{"formula": "amorphous In-Ga-Zn oxide (In:Ga:Zn = 3:1:2)", "case": "In atom (bonded to 6 O; 3.24 Å from the defect) at interstitial H (charge -1; as H on metal; nearest metals Zn at 1.7 Å, Zn at 1.7 Å, In at 3.0 Å, In at 3.2 Å and Ga at 3.3 Å)", "xc": "r2SCAN", "remark": "not checked against measurements; a learned potential made the glass; the structure isn't a minimum in HSE06; usually not the lowest form at this charge; includes a lasting rearrangement of the glass; without the cell's charged background, about 0.2 eV higher per unit of positive charge; with the core hole its sign may differ", "ΔE_B(In 1s, initial state) with respect to the pristine-film In average [eV]": 0.18, "In 1s binding energy shift without final-state effects, relative to the same atom in the absence of the defect [eV]": 0.08}
{"formula": "low-density a-InGaZnO4 (ρ = 5.24 g/cm³)", "case": "In atom (bonded to 5 O; 3.21 Å from the defect) at an O vacancy holding one H (charge +1; as H on metal; the missing O was bonded to 2 In and 1 Ga; nearest metals In at 2.0 Å, Ga at 2.0 Å, In at 2.1 Å, Ga at 3.0 Å and In at 3.5 Å)", "xc": "r2SCAN", "remark": "not checked against measurements; a learned potential made the glass; without the cell's charged background, about 0.2 eV higher per unit of positive charge; with the core hole its sign may differ", "ΔE_B(In 1s, initial state) with respect to the pristine-film In average [eV]": 0.38, "In 1s binding energy shift without final-state effects, relative to the same atom in the absence of the defect [eV]": 0.04}
{"formula": "amorphous In2O3", "case": "In atom (bonded to 6 O and 1 H; to 6 O without the defect; 2.03 Å from the defect) at interstitial H (charge -1; as H on metal; nearest metals In at 1.9 Å, In at 2.0 Å, In at 2.9 Å, In at 3.0 Å and In at 3.2 Å)", "xc": "r2SCAN", "remark": "not checked against measurements; a learned potential made the glass; usually not the lowest form at this charge; without the cell's charged background, about 0.2 eV higher per unit of positive charge; with the core hole its sign may differ", "ΔE_B(In 1s, initial state) with respect to the pristine-film In average [eV]": 0.17, "In 1s binding energy shift without final-state effects, relative to the same atom in the absence of the defect [eV]": 0.11}
{"formula": "amorphous oxide with a metal composition of In:Ga:Zn = 2:3:1", "case": "In atom (bonded to 6 O; 3.75 Å from the defect) at interstitial H (charge -1; as H on metal; nearest metals In at 1.8 Å, Ga at 1.8 Å, Zn at 2.8 Å, Ga at 3.0 Å and In at 3.1 Å)", "xc": "r2SCAN", "remark": "not checked against measurements; a learned potential made the glass; usually not the lowest form at this charge; without the cell's charged background, about 0.2 eV higher per unit of positive charge; with the core hole its sign may differ", "ΔE_B(In 1s, initial state) with respect to the pristine-film In average [eV]": -0.45, "In 1s binding energy shift without final-state effects, relative to the same atom in the absence of the defect [eV]": -0.11}
{"formula": "indium gallium oxide (amorphous, 1 In per 5 Ga)", "case": "In atom (bonded to 6 O; 3.26 Å from the defect) at an O vacancy (charge +2; the missing O was bonded to 2 In and 2 Ga; nearest metals Ga at 2.0 Å, In at 2.4 Å, In at 3.0 Å, Ga at 3.1 Å and In at 3.3 Å)", "xc": "r2SCAN", "remark": "not checked against measurements; a learned potential made the glass; includes a lasting rearrangement of the glass; without the cell's charged background, about 0.2 eV higher per unit of positive charge; with the core hole its sign may differ", "ΔE_B(In 1s, initial state) with respect to the pristine-film In average [eV]": 0.08, "In 1s binding energy shift without final-state effects, relative to the same atom in the absence of the defect [eV]": 0.02}
{"formula": "amorphous In-Ga-Zn oxide (In:Ga:Zn = 5:1:3)", "case": "In atom (bonded to 6 O and 1 H; to 5 O without the defect; 2.06 Å from the defect) at interstitial H (charge -1; as H on metal; nearest metals In at 1.9 Å, In at 2.1 Å, Ga at 2.2 Å, Zn at 3.0 Å and Zn at 3.1 Å)", "xc": "r2SCAN", "remark": "not checked against measurements; a learned potential made the glass; usually not the lowest form at this charge; without the cell's charged background, about 0.2 eV higher per unit of positive charge; with the core hole its sign may differ", "ΔE_B(In 1s, initial state) with respect to the pristine-film In average [eV]": 0.32, "In 1s binding energy shift without final-state effects, relative to the same atom in the absence of the defect [eV]": -0.02}
{"formula": "amorphous oxide with a metal composition of In:Ga:Zn = 1:4:1", "case": "In atom (with a share of the trapped electrons; neighbours O at 2.13, 2.25, 2.43 and 2.45 Å; nearest metal Zn at 2.62 Å; 3.02 Å from the defect) at interstitial H (charge -1; as a hydroxyl; nearest metals Ga at 2.4 Å, Zn at 2.5 Å, Zn at 2.5 Å, Ga at 2.8 Å and In at 3.0 Å)", "xc": "r2SCAN", "remark": "not checked against measurements; a learned potential made the glass; it may ionize in a larger cell; metals trap two of the electrons, and in HSE06 such forms are almost never as stable as charge +1; without the cell's charged background, about 0.2 eV higher per unit of positive charge; with the core hole its sign may differ", "ΔE_B(In 1s, initial state) with respect to the pristine-film In average [eV]": -0.24, "In 1s binding energy shift without final-state effects, relative to the same atom in the absence of the defect [eV]": -0.53}
{"formula": "amorphous oxide with a metal composition of In:Ga:Zn = 2:1:1", "case": "In atom (bonded to 5 O; 2.76 Å from the defect) at interstitial H (charge -1; as a hydroxyl; nearest metals Ga at 2.4 Å, In at 2.7 Å, In at 2.7 Å, In at 2.8 Å and In at 2.8 Å)", "xc": "r2SCAN", "remark": "not checked against measurements; a learned potential made the glass; metals trap two of the electrons, and in HSE06 such forms are almost never as stable as charge +1; without the cell's charged background, about 0.2 eV higher per unit of positive charge; with the core hole its sign may differ", "ΔE_B(In 1s, initial state) with respect to the pristine-film In average [eV]": -0.34, "In 1s binding energy shift without final-state effects, relative to the same atom in the absence of the defect [eV]": 0.30}
{"formula": "amorphous oxide with a metal composition of In:Ga:Zn = 1:3:2", "case": "In atom (bonded to 5 O; 3.94 Å from the defect) at an O vacancy (charge 0; the missing O was bonded to 3 Ga; nearest metals Ga at 1.4 Å, Ga at 1.6 Å, Ga at 3.3 Å, Zn at 3.3 Å and Zn at 3.3 Å)", "xc": "r2SCAN", "remark": "not checked against measurements; a learned potential made the glass; with the core hole its sign may differ", "ΔE_B(In 1s, initial state) with respect to the pristine-film In average [eV]": 0.21, "In 1s binding energy shift without final-state effects, relative to the same atom in the absence of the defect [eV]": 0.09}
{"formula": "amorphous oxide with a metal composition of In:Ga:Zn = 4:2:3", "case": "In atom (neighbours O at 2.06, 2.09, 2.09 and 2.13 Å; nearest metal Zn at 3.20 Å; 2.48 Å from the defect) at an O vacancy (charge +2; the missing O was bonded to 1 In, 1 Ga and 1 Zn; nearest metals Zn at 2.1 Å, Ga at 2.4 Å, In at 2.5 Å, In at 3.0 Å and Zn at 3.0 Å)", "xc": "r2SCAN", "remark": "not checked against measurements; a learned potential made the glass; without the cell's charged background, about 0.2 eV higher per unit of positive charge; with the core hole its sign may differ", "ΔE_B(In 1s, initial state) with respect to the pristine-film In average [eV]": 0.66, "In 1s binding energy shift without final-state effects, relative to the same atom in the absence of the defect [eV]": 0.44}
{"formula": "indium zinc oxide (amorphous, 5 In per 1 Zn)", "case": "In atom (bonded to 6 O; 3.58 Å from the defect) at interstitial H (charge -1; as a hydroxyl; nearest metals In at 2.4 Å, In at 2.6 Å, In at 2.6 Å, In at 2.9 Å and In at 3.0 Å)", "xc": "r2SCAN", "remark": "not checked against measurements; a learned potential made the glass; it may ionize in a larger cell; metals trap two of the electrons, and in HSE06 such forms are almost never as stable as charge +1; includes a lasting rearrangement of the glass; without the cell's charged background, about 0.2 eV higher per unit of positive charge; with the core hole its sign may differ", "ΔE_B(In 1s, initial state) with respect to the pristine-film In average [eV]": -0.85, "In 1s binding energy shift without final-state effects, relative to the same atom in the absence of the defect [eV]": -0.39}
{"formula": "indium gallium oxide (amorphous, 3 In per 1 Ga)", "case": "In atom (bonded to 5 O; to 6 O without the defect; 2.49 Å from the defect) at an O vacancy holding one H (charge -1; as H on metal; the missing O was bonded to 3 In and 1 Ga; nearest metals Ga at 1.6 Å, In at 2.3 Å, In at 2.6 Å, In at 3.0 Å and In at 3.6 Å)", "xc": "r2SCAN", "remark": "not checked against measurements; a learned potential made the glass; it may ionize in a larger cell; metals trap two of the electrons, and in HSE06 such forms are almost never as stable as charge +1; without the cell's charged background, about 0.2 eV higher per unit of positive charge; with the core hole its sign may differ", "ΔE_B(In 1s, initial state) with respect to the pristine-film In average [eV]": 0.29, "In 1s binding energy shift without final-state effects, relative to the same atom in the absence of the defect [eV]": 0.24}